[r2SCAN meta-GGA] intermetallic Ca4MgRu (F-43m, cubic): ratio of the second-greatest to the greatest of the three principal plasma energies = 1, share of sunlight that a flat surface absorbs = 33 %, transmittance of daylight through a film 10 nm thick = 36 %, plasmonic quality −ε1/ε2 at 633 nm = 0.82, reflectance at 633 nm = 68 %, contrast of the reflectance between polarisations at 633 nm = 0 points
[r2SCAN meta-GGA] Li15Al2N2 (P3m1): ratio of the second-greatest to the greatest of the three principal plasma energies = 1, share of sunlight that a flat surface absorbs = 8 %, transmittance of daylight through a film 10 nm thick = 82 %, plasmonic quality −ε1/ε2 at 800 nm = 11.18, reflectance at 800 nm = 96 %, contrast of the reflectance between polarisations at 800 nm = 1 points
[r2SCAN meta-GGA] CdBi2O (cadmium bismuth oxide) (P2/m, monoclinic), wavelength: 633, thickness: 10 (remark: only rough, in a semimetal): ratio of the second-greatest to the greatest of the three principal plasma energies = 0.90
[r2SCAN+rVV10] PaC (Fm-3m): ratio of the second-greatest to the greatest of the three principal plasma energies = 1, share of sunlight that a flat surface absorbs = 50 %, transmittance of daylight through a film 10 nm thick = 41 %, plasmonic quality −ε1/ε2 at 633 nm = 0.00, reflectance at 633 nm = 37 %, contrast of the reflectance between polarisations at 633 nm = 0 points
[r2SCAN meta-GGA] intermetallic CuGa2 (Fm-3m, cubic): ratio of the second-greatest to the greatest of the three principal plasma energies = 1, share of sunlight that a flat surface absorbs = 22 %, transmittance of daylight through a film 10 nm thick = 12 %, plasmonic quality −ε1/ε2 at 633 nm = 0.00, reflectance at 633 nm = 51 %, contrast of the reflectance between polarisations at 633 nm = 0 points
[r2SCAN meta-GGA] intermetallic In6Ga (Pbcm, orthorhombic): ratio of the second-greatest to the greatest of the three principal plasma energies = 0.86, share of sunlight that a flat surface absorbs = 11 %, transmittance of daylight through a film 10 nm thick = 14 %, plasmonic quality −ε1/ε2 at 633 nm = 2.37, reflectance at 633 nm = 89 %, contrast of the reflectance between polarisations at 633 nm = 4 points
[r2SCAN+rVV10] intermetallic IrPdPt (P-3m1, trigonal): ratio of the second-greatest to the greatest of the three principal plasma energies = 1, share of sunlight that a flat surface absorbs = 19 %, transmittance of daylight through a film 10 nm thick = 15 %, plasmonic quality −ε1/ε2 at 633 nm = 1.07, reflectance at 633 nm = 79 %, contrast of the reflectance between polarisations at 633 nm = 4 points
[r2SCAN meta-GGA] PtZnSn (F-43m): ratio of the second-greatest to the greatest of the three principal plasma energies = 1, share of sunlight that a flat surface absorbs = 23 %, transmittance of daylight through a film 10 nm thick = 57 %, plasmonic quality −ε1/ε2 at 633 nm = 3.08, reflectance at 633 nm = 85 %, contrast of the reflectance between polarisations at 633 nm = 0 points